Computed values

DFT (r2SCAN) run on monoclinic Sr2IrCd in Cm finished: volume per atom = 35.8 Å3/atom
DFT-PBEsol run on orthorhombic Re2FeSn3 in Cmmm, on the lattice of Mn2FeSn3 finished: magnetization M = 0.36 μB per atom
hybrid DFT (HSE06) run on tetragonal ZrTi2CuCd2 in I4/mmm, on the lattice of ZrTi2CuIn2 finished: D(E) averaged from about 0.4 eV below to about 0.4 eV above E_F = 0.515 states/eV per atom, spin polarization near E_F = 11.41 %, highest spin magnetic moment among all atomic sites = 1.429 μB
LMBJ run on monoclinic SnPt2Se6 in C2/m (remark: doubtful) finished: average electron effective mass = 0.52 m_e
hybrid DFT (HSE06) run on tetragonal Zn4RhNi in I4/mmm finished: lowest zone-centre optic mode frequency (negative when imaginary) = 46.69 cm⁻¹
hybrid DFT (HSE06) run on monoclinic RbHS in P2_1/m, on the lattice of CsHS finished: computed direct gap E_g,dir = 3.892 eV
DFT (r2SCAN) run on monoclinic AlScGe2O7 in C2 finished: harmonic mean of the directional hole effective masses = 3.431 m_e
SG4 run on orthorhombic CaSn2Se3 in Immm, +2.25% shear strain between [001] and [010] (remark: doubtful) finished: average high-frequency dielectric constant = 18.39, long-wavelength refractive index n_∞ averaged over polarisation directions = 4.288
DFT-PBEsol run on cubic NbPt3 in Pm-3m (remark: without LO-TO splitting) finished: highest Γ-point phonon frequency = 170 cm⁻¹
PET-OMat-S (machine-learned potential) run on cubic MgYAu4 in F-43m finished: bulk modulus B = 100 GPa
DFT-PBEsol run on rhombohedral ordered AlP0.4As0.2Sb0.4 in R3m (remark: without LO-TO splitting) finished: highest Γ-point phonon frequency = 437 cm⁻¹
hybrid DFT (HSE06) run on trigonal ordered GaP0.5As0.375Sb0.125 in P3m1 finished: volume per atom = 22.3 Å3/atom
DFT-PBEsol run on tetragonal HfO2 in P4_2/nmc, at 7.5 GPa finished: bulk modulus B = 246 GPa [experimental value: HfO2 (PbCl2 type, Pnma) at ambient pressure: bulk modulus = 340 GPa]
DFT (r2SCAN) run on Sr2PtAu in Amm2 finished: D(E) averaged from about 0.2 eV below to about 0.2 eV above E_F = 0.372 states/eV per atom, mean carrier speed at the Fermi energy = 6.228 10⁵ m/s
r2SCAN+D3(BJ)-ATM run on trigonal RbCdYBr6 in P312 finished: computed direct gap E_g,dir = 3.936 eV
revTPSS run on cubic SrAlO3 in Pm-3m, +4.5% shear strain between [110] and [001] finished: D(E) averaged from about 0.2 eV below to about 0.2 eV above E_F = 0.698 states/eV per atom, E_strain = 5.342 meV per atom, τ = 3.571 GPa